Calculated properties

1. TlInF3 (I4/mmm): r2SCAN meta-GGA field gradient Vzz (Tl) -2.10 ×10²¹ V/m², field gradient's asymmetry (Tl) 0.00, field gradient Vzz (In) -21.5 ×10²¹ V/m², field gradient's asymmetry (In) 0.00, quadrupole coupling size (In) 401 MHz, highest NQR line (In) 66.8 MHz
2. Cu2HfGe (Cmcm): r2SCAN meta-GGA field gradient Vzz (Cu) 1.24 ×10²¹ V/m², field gradient's asymmetry (Cu) 0.80, quadrupole coupling size (Cu) 6.62 MHz, highest NQR line (Cu) 3.65 MHz, field gradient Vzz (Hf) 5.26 ×10²¹ V/m², field gradient's asymmetry (Hf) 0.69
3. SrYNi10 (Pmmm): r2SCAN meta-GGA field gradient Vzz (Sr) 4.95 ×10²¹ V/m², field gradient's asymmetry (Sr) 0.04, quadrupole coupling size (Sr) 36.5 MHz, highest NQR line (Sr) 6.08 MHz, field gradient Vzz (Y) 6.61 ×10²¹ V/m², field gradient's asymmetry (Y) 0.07
4. SrAuGa2Al (Imm2): r2SCAN meta-GGA field gradient Vzz (Sr) 3.92 ×10²¹ V/m², field gradient's asymmetry (Sr) 0.05, quadrupole coupling size (Sr) 28.9 MHz, highest NQR line (Sr) 4.82 MHz, field gradient Vzz (Al) -1.81 ×10²¹ V/m², field gradient's asymmetry (Al) 0.49
5. MnSc2S4 (C2/m): r2SCAN meta-GGA field gradient Vzz (Mn) -2.17 ×10²¹ V/m², field gradient's asymmetry (Mn) 0.30, quadrupole coupling size (Mn) 17.3 MHz, highest NQR line (Mn) 5.10 MHz, field gradient Vzz (Sc) -0.35 ×10²¹ V/m², field gradient's asymmetry (Sc) 0.13
6. SrHf(BO3)2 (R-3): r2SCAN meta-GGA field gradient Vzz (O) -5.58 ×10²¹ V/m², field gradient's asymmetry (O) 0.98, quadrupole coupling size (O) 3.46 MHz, highest NQR line (O) 0.918 MHz
7. ilmenite-type MgSnO3: r2SCAN meta-GGA field gradient Vzz (Mg) 0.63 ×10²¹ V/m², field gradient's asymmetry (Mg) 0.00, quadrupole coupling size (Mg) 3.04 MHz, highest NQR line (Mg) 0.911 MHz, field gradient Vzz (Sn) 4.50 ×10²¹ V/m², field gradient's asymmetry (Sn) 0.00
8. CsRbGeBr4 (I4mm): r2SCAN+rVV10 field gradient Vzz (Cs) -0.70 ×10²¹ V/m², field gradient's asymmetry (Cs) 0.00, quadrupole coupling size (Cs) 0.058 MHz, highest NQR line (Cs) 0.012 MHz, field gradient Vzz (Rb) -1.43 ×10²¹ V/m², field gradient's asymmetry (Rb) 0.00